DFT results

Q: What does r²SCAN+rVV10 give for a freestanding (10-10)-oriented α-Ga2O3 (corundum structure, R-3c) film 10 cation layers thick (indexed with a = 5.0 Å, b = 5.0 Å, c = 13.4 Å, no adsorbates) (remark: not checked against measurements; the k-mesh can miss a band edge)?
A: The electron affinity (from the bulk band edge, mean of both faces) is 4.31 eV.